First-principles data

According to r2SCAN+rVV10, the reaction O-H* + Ru(tmm)(CO)3 → O-Ru(CO)3(tmm·H)* (Ru(tmm)(CO)3 = tricarbonyl(trimethylenemethane)ruthenium) on dried a-SiO₂ with strained, exposed Si sites and 1.4 free OH/nm² (A = 1.45 nm² per cell) (remark: not checked against measurements; one patch of a glass that a learned potential made; the slab has a lower form) has a reaction energy before product desorption, relative to the separated reactants of -0.85 eV.

At the RPBE//r2SCAN+rVV10 level, the reaction SiH3(g) + H* → SiH4(g) (abstraction by a radical) at a surface Si atom on Si(111) covered with adsorbed hydrogen (in-plane supercell area of 1.15 nm²) (remark: not checked against measurements) shows an E(pre-reaction complex) − E(surface) − E(gas-phase reactant) of 0.07 eV, a reaction energy from separated reactants to separated products of -0.53 eV, an energy of the adsorbed products relative to the separated reactants, prior to desorption of -0.45 eV and a desorption energy E_des of the gaseous product of -0.09 eV.

At the DFT-LDA level, wurtzite-structure AlN containing 8.33 at.% calcium and 8.33 at.% silicon relative to total cations ((0001) film, -3% biaxial strain, one Al₄₀Ca₄Si₄N₄₈ SQS) (remark: the same calculation in r2SCAN+rVV10 missed its lab check) shows a piezoelectric coupling coefficient kt^2 of 3.2 %.

At the DD-PBE0 level, interstitial O in amorphous In-Ga oxide (In:Ga = 1:2) (at a site where it rests at charge 0 as a peroxide ion, with O bonded to Ga at 1.95 Å, In at 2.36 Å, and O bonded to Ga at 1.91 Å, In at 2.17 Å) (remark: a learned potential made the glass; not checked against measurements, and a related check on crystals missed; a single hole may be bound too weakly; one site in one model; includes a lasting rearrangement of the glass) shows an effective U of the defect of -0.32 eV.

According to HSE06 on r2SCAN geometries, an H atom (neighbours Zn at 1.55 Å (which has 3 O); nearest O at 2.53 and 2.91 Å) at an O vacancy holding one H (charge -1; as H on metal; the missing O was bonded to 2 In and 1 Zn; nearest metals In at 2.1 Å, In at 2.1 Å, Zn at 2.2 Å, Zn at 2.7 Å and Zn at 3.6 Å) in amorphous InGaZnO₄ with a low mass density of 4.75 g cm⁻³ (remark: such values missed their lab check, which had only other elements; a learned potential made the glass; metals trap two of the electrons, and in HSE06 such forms are almost never as stable as charge +1) has a NQCC C_Q for ²H of 0.069 MHz and a ηQ of 0.06.

According to r2SCAN + transition-state theory with r2SCAN vibrations, Au-Al divacancy in Al₂Au (space group Fm3̄m) (remark: this method missed its lab check on diffusion in compounds; a lower path may exist) has a lg D of the migrating defect, D in cm² s⁻¹, 300 °C of -12.1.

At the r2SCAN-D4//ωB97X-D3(BJ) level, the gas-phase ion-pair formation e⁻ + WF5(NH2) → WF5⁺ + NH2⁻ + e⁻ (remark: not checked against measurements) shows a thermochemical threshold Eth(0 K) of 11.71 eV.

At the HSE06 on r2SCAN+rVV10 geometries level, a free-standing (001) film of 6 cation layers cut from monoclinic (P21/c) ZrO2 (with 2 × (O added as a peroxide) on each face per 27 Å² cell) (remark: this method missed its lab check; the k-mesh can miss a band edge) shows an ionisation potential from the bulk valence band maximum averaged over the two faces of 9.64 eV.